DFT results

rhombohedral Pb3HgSe2Te2 (R-3m, No. 166) was studied in PBEsol, where its formation energy equals -0.32 eV per atom.
Pd7AuIn4 (P-6m2) was studied in PET-OMat-S (machine-learned potential), where its formation energy equals -0.44 eV per atom.
hexagonal YZn2Ga6 (P6/mmm, No. 191) was studied in PET-OMat-S (machine-learned potential), where its formation energy equals -0.11 eV per atom.
AuAg (P4/nmm) was studied in SCAN+rVV10, where its formation energy equals -0.04 eV per atom. As measured, Ag0.5Au0.5 (alloy, Fm-3m) has a formation enthalpy of -0.95 kcal/mol (solid solution).
orthorhombic Tb3ZrAs4 (Cmmm, No. 65) was studied in PBEsol, where its formation energy equals -1.45 eV per atom.
Within RPA@r2SCAN, orthorhombic Zr2RuSi2 (Immm, No. 71) is found to have a formation energy of -0.89 eV per atom.
Within PBEsol, hexagonal AuCuIn (P-6m2, No. 187) is found to have a formation energy of -0.01 eV per atom.
Within LDA, tetragonal PtNi3Ge2 (P4mm, No. 99) is found to have a formation energy of -0.37 eV per atom.
Within r²SCAN, orthorhombic BAl3Sb2As2 (Cmm2, No. 35) is found to have a formation energy of -0.13 eV per atom.
Within vdW-DF-cx, Ca3HfGeO7 (I4mm) (remark: doubtful: it includes the strain energy of another functional's geometry) is found to have a formation energy of -2.95 eV per atom.
Within PET-OMAD-S (machine-learned potential), orthorhombic Hf5In3 (Cmmm, No. 65) is found to have a formation energy of -0.17 eV per atom.
rhombohedral Pt3PdS8 (R-3m, No. 166) was studied in HSE06+D3(BJ) (remark: doubtful: it includes the strain energy of another functional's geometry), where its formation energy equals -0.43 eV per atom.
Within r²SCAN, tetragonal MgCu2SiTe4 (I-42m, No. 121) is found to have a formation energy of -0.35 eV per atom.
tetragonal TaW7 (I4/mmm, No. 139) was studied in OFR2 (remark: doubtful: it includes the strain energy of another functional's geometry), where its formation energy equals -0.05 eV per atom.
orthorhombic AlMo3 (Immm, No. 71) was studied in MACE-MPA-0 (machine-learned potential), where its formation energy equals -0.11 eV per atom.
BaAu2P2 (I4/mmm) was studied in LDA (remark: doubtful: it includes the strain energy of another functional's geometry), where its formation energy equals -0.51 eV per atom.